Calculated properties

With r2SCAN+rVV10, we obtain for one H2O molecule in hydrogenated silicon nitride glass (SiN:H, H atomic fraction 20%) represented by Si44N62H26 (at one cell's bottleneck, centred 0.76 Å from the nearest atom of the undisturbed glass, closest contact H to H 1.76 Å, at the transition state) (remark: the glass is a bond-switching model; for the intact gas, which may also react with the glass; the gas reacts beyond the saddle) a harmonic wavenumber of the guest with the glass held still (7th highest mode) of 380 cm-1 and a harmonic wavenumber of the guest with the glass held still (8th highest mode) of 290 cm-1. With r2SCAN+rVV10, we obtain for one CO2 molecule in hydrogenated a-SiCN containing 21 atom % H (Si46N32C26H28 supercell) (at one cell's lowest site, centred 2.38 Å from the nearest atom of the undisturbed glass, closest contact O to H 2.24 Å, at rest) (remark: the glass is a bond-switching model; for the intact gas, which may also react with the glass) a harmonic wavenumber of the guest with the glass held still (highest mode) of 2400 cm-1, a harmonic wavenumber of the guest with the glass held still (2nd highest mode) of 1350 cm-1, a harmonic wavenumber of the guest with the glass held still (3rd highest mode) of 620 cm-1, a harmonic wavenumber of the guest with the glass held still (4th highest mode) of 620 cm-1, a harmonic wavenumber of the guest with the glass held still (5th highest mode) of 150 cm-1 and a harmonic wavenumber of the guest with the glass held still (6th highest mode) of 130 cm-1. Calculations on one CO2 molecule in glassy SiO2 (at one cell's lowest site, centred 3.17 Å from the nearest atom of the undisturbed glass, closest contact O to O 3.04 Å, at rest) with r2SCAN+rVV10 (remark: a learned potential made the glass) yield a harmonic wavenumber of the guest with the glass held still (7th highest mode) of 60 cm-1, a harmonic wavenumber of the guest with the glass held still (8th highest mode) of 50 cm-1 and a harmonic wavenumber of the guest with the glass held still (9th highest mode) of 40 cm-1. Calculations on one NO molecule in amorphous SiOC (9 at.% C, no H, modeled as Si42C10O64) (at one cell's bottleneck, in a ring of 7 Si and 7 O atoms, centred 2.29 Å from the nearest atom of the undisturbed glass, closest contact O to O 2.50 Å, at the transition state) with r2SCAN+rVV10 (remark: the glass is a bond-switching model; the search can miss sites where the gas takes an electron or reacts; the barrier is only a lower bound for its path) yield a harmonic wavenumber of the guest with the glass held still (highest mode) of 1990 cm-1, a harmonic wavenumber of the guest with the glass held still (2nd highest mode) of 290 cm-1, a harmonic wavenumber of the guest with the glass held still (3rd highest mode) of 180 cm-1, a harmonic wavenumber of the guest with the glass held still (4th highest mode) of 180 cm-1 and a harmonic wavenumber of the guest with the glass held still (5th highest mode) of 150 cm-1. With r2SCAN+rVV10, we obtain for one H2 molecule in hybrid organosilica glass (SiCOH) with CH2 substituted for one in four bridging oxygens (simulation cell Si32C16O48H32) (at one cell's bottleneck, in a ring of 7 Si and 7 O atoms, centred 2.48 Å from the nearest atom of the undisturbed glass, closest contact H to O 2.25 Å, at the transition state) (remark: the glass is a bond-switching model) a harmonic wavenumber of the guest with the glass held still (highest mode) of 4430 cm-1, a harmonic wavenumber of the guest with the glass held still (2nd highest mode) of 520 cm-1, a harmonic wavenumber of the guest with the glass held still (3rd highest mode) of 450 cm-1, a harmonic wavenumber of the guest with the glass held still (4th highest mode) of 370 cm-1 and a harmonic wavenumber of the guest with the glass held still (5th highest mode) of 260 cm-1. Calculations on one N2 molecule in phosphorus-doped oxide (PSG) with 1 P per 8 Si (Si32P4O74 cell) (at one cell's bottleneck, in a ring of 6 Si, 1 P and 7 O atoms, centred 1.99 Å from the nearest atom of the undisturbed glass, closest contact N to O 2.55 Å, at the transition state) with r2SCAN+rVV10 (remark: the glass is a bond-switching model) yield a harmonic wavenumber of the guest with the glass held still (highest mode) of 2490 cm-1, a harmonic wavenumber of the guest with the glass held still (2nd highest mode) of 300 cm-1, a harmonic wavenumber of the guest with the glass held still (3rd highest mode) of 240 cm-1, a harmonic wavenumber of the guest with the glass held still (4th highest mode) of 170 cm-1 and a harmonic wavenumber of the guest with the glass held still (5th highest mode) of 150 cm-1. With r2SCAN+rVV10, we obtain for one Kr atom in non-crystalline SiBCN with 8 atom % H (represented by Si28B24N54C8H10) (at one cell's lowest site, centred 2.6 Å from the nearest atom of the undisturbed glass, closest contact Kr to H 2.64 Å, at rest) (remark: the glass is a bond-switching model) a harmonic wavenumber of the guest with the glass held still (highest mode) of 120 cm-1, a harmonic wavenumber of the guest with the glass held still (2nd highest mode) of 80 cm-1 and a harmonic wavenumber of the guest with the glass held still (3rd highest mode) of 50 cm-1. With r2SCAN+rVV10, we obtain for one N2 molecule in porous organosilicate glass (SiCOH) with two methyl groups to three Si (modelled as Si27C18O45H54) (at one cell's lowest site, centred 2.96 Å from the nearest atom of the undisturbed glass, closest contact N to H 2.82 Å, at rest) (remark: the glass is a bond-switching model) a harmonic wavenumber of the guest with the glass held still (highest mode) of 2500 cm-1, a harmonic wavenumber of the guest with the glass held still (2nd highest mode) of 80 cm-1, a harmonic wavenumber of the guest with the glass held still (3rd highest mode) of 70 cm-1, a harmonic wavenumber of the guest with the glass held still (4th highest mode) of 60 cm-1 and a harmonic wavenumber of the guest with the glass held still (5th highest mode) of 40 cm-1. Calculations on one H2 molecule in hydrogenated amorphous silicon carbonitride (SiCN:H) with 39% H (modelled as Si36N22C28H54) (at one cell's bottleneck, centred 1.96 Å from the nearest atom of the undisturbed glass, closest contact H to H 1.84 Å, at the transition state) with r2SCAN+rVV10 (remark: the glass is a bond-switching model) yield a harmonic wavenumber of the guest with the glass held still (highest mode) of 4380 cm-1, a harmonic wavenumber of the guest with the glass held still (2nd highest mode) of 490 cm-1, a harmonic wavenumber of the guest with the glass held still (3rd highest mode) of 370 cm-1, a harmonic wavenumber of the guest with the glass held still (4th highest mode) of 290 cm-1 and a harmonic wavenumber of the guest with the glass held still (5th highest mode) of 190 cm-1. With r2SCAN+rVV10, we obtain for one He atom in C96H54 model of a-C:H at 36 at% H (at one cell's bottleneck, centred 1.68 Å from the nearest atom of the undisturbed glass, closest contact He to H 1.77 Å, at the transition state) (remark: the glass is a bond-switching model) a harmonic wavenumber of the guest with the glass held still (highest mode) of 520 cm-1 and a harmonic wavenumber of the guest with the glass held still (2nd highest mode) of 390 cm-1. Calculations on one H2 molecule in glassy Si4O5N2 (at one cell's bottleneck, in a ring of 7 Si, 1 N and 6 O atoms, centred 1.79 Å from the nearest atom of the undisturbed glass, closest contact H to O 2.20 Å, at the transition state) with r2SCAN+rVV10 (remark: a learned potential made the glass) yield a harmonic wavenumber of the guest with the glass held still (highest mode) of 4490 cm-1, a harmonic wavenumber of the guest with the glass held still (2nd highest mode) of 960 cm-1, a harmonic wavenumber of the guest with the glass held still (3rd highest mode) of 480 cm-1, a harmonic wavenumber of the guest with the glass held still (4th highest mode) of 320 cm-1 and a harmonic wavenumber of the guest with the glass held still (5th highest mode) of 160 cm-1. With r2SCAN+rVV10, we obtain for one Ne atom in hydrogenated amorphous silicon (a-Si:H) containing 10% hydrogen (H12Si108 supercell) (at one cell's bottleneck, in a ring of 11 Si atoms, centred 1.47 Å from the nearest atom of the undisturbed glass, closest contact Ne to H 2.11 Å, at the transition state) (remark: a learned potential made the glass; the top is approximate, as no saddle converged) a harmonic wavenumber of the guest with the glass held still (highest mode) of 340 cm-1 and a harmonic wavenumber of the guest with the glass held still (2nd highest mode) of 150 cm-1. With r2SCAN+rVV10, we obtain for one He atom in glassy HfAl2O5 (at one cell's lowest site, centred 2.35 Å from the nearest atom of the undisturbed glass, closest contact He to O 2.44 Å, at rest) (remark: a learned potential made the glass) a harmonic wavenumber of the guest with the glass held still (highest mode) of 370 cm-1, a harmonic wavenumber of the guest with the glass held still (2nd highest mode) of 330 cm-1 and a harmonic wavenumber of the guest with the glass held still (3rd highest mode) of 280 cm-1. With r2SCAN+rVV10, we obtain for one Ar atom in glassy HfSiO4 (at one cell's lowest site, centred 3.01 Å from the nearest atom of the undisturbed glass, closest contact Ar to O 3.07 Å, at rest) (remark: a learned potential made the glass) a harmonic wavenumber of the guest with the glass held still (highest mode) of 100 cm-1, a harmonic wavenumber of the guest with the glass held still (2nd highest mode) of 90 cm-1 and a harmonic wavenumber of the guest with the glass held still (3rd highest mode) of 50 cm-1. With r2SCAN+rVV10, we obtain for one Kr atom in amorphous Si3N4 (at one cell's bottleneck, in a ring of 5 Si and 5 N atoms, centred 1.04 Å from the nearest atom of the undisturbed glass, closest contact Kr to Si 2.20 Å, at the transition state) (remark: a learned potential made the glass; bonds of the glass change) a harmonic wavenumber of the guest with the glass held still (highest mode) of 330 cm-1 and a harmonic wavenumber of the guest with the glass held still (2nd highest mode) of 260 cm-1.